When a cluster of 3 Mn atoms on the clean Ta termination of θ-TaN(0001) (lowest flat-lying form) is calculated with DFT (PBEsol), the shortest Mn-Mn distance within the cluster is 2.63 Å, the shortest distance to a surface Ta atom is 2.60 Å, the net Bader charge on the cluster is -0.41 e, the net Hirshfeld spin moment on the cluster is 10.5 μB and the adhesion energy against the free cluster frozen in this shape (positive if bound) is 9.62 eV.
We ran r2SCAN+rVV10 on a 2-atom Mn cluster on Ag(111) (lowest heaped or upright form) and found that its shortest Mn-Mn distance within the cluster is 2.63 Å, its shortest distance to a surface Ag atom is 2.66 Å, its net Bader charge on the cluster is 0.68 e, its net Hirshfeld spin moment on the cluster is 0.1 μB and its adhesion energy against the free cluster frozen in this shape (positive if bound) is 2.27 eV.
We ran r2SCAN+rVV10 on a 6-atom Mn cluster on Ru(0001), with a full layer of H in fcc hollows (lowest flat-lying form) and found that its shortest Mn-Mn distance within the cluster is 2.62 Å, its shortest distance to a surface H atom is 1.97 Å, its net Bader charge on the cluster is 3.05 e, its net Hirshfeld spin moment on the cluster is 1.0 μB and its adhesion energy against the free cluster frozen in this shape (positive if bound) is 12.01 eV.